We ran DFT-r2SCAN on VB$_3$ [R$\bar{3}$m] (+0.8% [1$\bar{1}$00] uniaxial strain) and found that its lattice constant c is 24.95 Å, its ρ$_{calc}$ is 4.430 g/cm3, its mean nearest-neighbor separation is 1.821 Å, its shortest center-to-vertex distance in the B coordination polyhedron is 1.699 Å, its longest B–neighbour distance in the first coordination sphere is 2.142 Å and its average transverse strain is -0.111 %. When PbSi$_6$C$_3$Ge$_4$ [R3m] is calculated with DFT-r2SCAN, the lattice parameter a is 3.663 Å, the lattice constant c is 63.38 Å, the ρ$_{calc}$ is 4.749 g/cm3 and the mean nearest-neighbor separation is 2.112 Å.